DFT results

Calculations on Bi substituting for Mg in MgCd2HgSe4 [I-42m] (1 in 4) with HSE06 (remark: doubtful: it includes the strain energy of another functional's geometry) yield an energy of substitution of 3.8 eV.
With PBEsol, we obtain for the (110) surface of V2NiCu [P4/mmm] (7.0 Å film) an electronic density of states near the Fermi level (within about 0.2 eV) of 1.238 states/eV per atom.
Calculations on the (100) surface of ZrCoCu2 [I4/mmm] (7.2 Å film) with PET-OMat-S (machine-learned potential) yield a surface formation energy of 1.9 J/m^2.
Calculations on Rb4K2AsBi [P3m1] with optB88-vdW (remark: doubtful: it includes the strain energy of another functional's geometry) yield an enthalpy of mixing ΔH_mix from the P-6m2 end members K6AsBi and Rb6AsBi of 11.76 meV per atom.
With HSE06, we obtain for the (101) surface of CaRhBi2 [P4/nmm] (8.2 Å film) an electronic density of states near the Fermi level (within about 0.2 eV) of 0.246 states/eV per atom.
With HSE06, we obtain for the (10-10) rhombohedral Ni3Se2 surface (d_slab = 10.3 Å) (remark: doubtful: it includes the strain energy of another functional's geometry) a surface formation energy of 0.8 J/m^2.
Calculations on the (0001) surface of Ni2InGa2 [P-3m1] (9.7 Å film) with PBEsol yield a surface formation energy of 1.5 J/m^2.
Calculations on Ba3Ru4Ga4 [I-43m] with PET-MAD-S 1.6 (machine-learned potential) yield a polycrystalline shear modulus in the Voigt-Reuss-Hill approximation of 24.44 GPa, a VRH-averaged elastic modulus E of 65.63 GPa, an elastic stiffness constant C11 of 100.8 GPa, an elastic stiffness constant C12 of 53.68 GPa, an elastic stiffness constant C44 of 25.04 GPa and a Poisson's ratio (Voigt–Reuss–Hill average) of 0.342.
With N12, we obtain for a 2D slab of S2 Zr1 [R-3m] (3-layer) an electron effective mass m* of 0.52 m_e.
With PBEsol, we obtain for Cu1 Fr1 O1 [Cmcm] a directionally averaged hole effective mass (harmonic mean) of 0.774 m_e, a polycrystalline shear modulus in the Voigt-Reuss-Hill approximation of 6.66 GPa, a VRH-averaged elastic modulus E of 18.15 GPa, a Poisson's ratio (Voigt–Reuss–Hill average) of 0.362 and a longitudinal wave velocity of the polycrystalline aggregate of 2.201 km/s.
With SOGGA, we obtain for Cd substituting for Zn (site 1 of 2) in MgZn4Te5 [I-4m2] (1 in 12) (remark: doubtful: it includes the strain energy of another functional's geometry) an energy of substitution of 0.1 eV.
Calculations on the Fe_{Mn} defect in Hg3 Mn1 Se4 [P-43m] (1 of 4 replaced) with r2SCAN yield a lattice parameter a of 6.095 angstrom, an average distance from the dopant site to its 4 nearest neighbors of 2.452 angstrom and a ΔV_atom/V_atom of -0.609 %.
With r2SCAN, we obtain for Rb2RhF6 [P-3m1] a magnetization M of 0.1 μ_B/atom.
Calculations on a 2D slab of Hg1 Po1 Se2 [C2/m] (3-layer) with r2SCAN+D3(BJ) yield an electron effective mass m* of 0.33 m_e.
Calculations on the (100) Ag1 Ba1 Bi1 surface [P4/nmm] (d_slab = 5.0 Å) with r2SCAN+D3(BJ)-ATM yield a surface formation energy of 0.7 J/m^2.
Calculations on the V_{C} (q = 0) defect (site 2 of 3) in C3 Ge7 Si2 [Cm] (36-atom supercell, elemental reference states) with r2SCAN yield a defect formation enthalpy ΔH_f of 1.0 eV.
Calculations on HfCrRuAl [F-43m] with PBEsol yield a B_0 of 177 GPa.
With mBEEF, we obtain for a neutral Ga interstitial in Zr2GaN [P63/mmc] (32-atom cell) an electronic density of states near the Fermi level (within about 0.4 eV) of 0.361 states/eV per atom.
With r2SCAN, we obtain for the (100) Co1 Mo2 Ni1 surface [I4/mmm] (d_slab = 3.7 Å) a surface formation energy of 2.8 J/m^2.
Calculations on Nb2 Ti3 [I4/mmm] with PBEsol yield a V/N of 17 Å³/atom.
With HSEsol, we obtain for the Ge_{Sn} defect (site 1 of 3) in La1 Sn6 V6 [P6/mmm] (1 of 18 replaced) an electronic density of states near the Fermi level (within about 0.4 eV) of 0.373 states/eV per atom.
With r2SCAN, we obtain for the O_{i} (q = 0) defect in Mg1 Ni1 Pt2 [P4/mmm] (32 atoms/cell) an electronic density of states near the Fermi level (within about 0.4 eV) of 0.637 states/eV per atom, a near-E_F spin polarization of -42.97 %, a net magnetic moment of the simulation cell (spin only) of 8.583 Bohr magnetons and a largest local spin magnetic moment μ_spin of 0.851 Bohr magnetons.
With r2SCAN, we obtain for the V_{Ta} (q = 0) defect (site 1 of 3) in C1 N4 Ta5 [P-6m2] (40 atoms/cell) a mean radial shift ⟨Δr⟩ of the defect's first neighbours (negative if inward) of 0.097 angstrom and a maximum host-atom displacement of 0.155 angstrom.
Calculations on the (010) As4 Ca3 Zn2 surface [C2/m] (d_slab = 6.2 Å) with SevenNet-l3i5 (machine-learned potential) yield a surface formation energy of 0.7 J/m^2.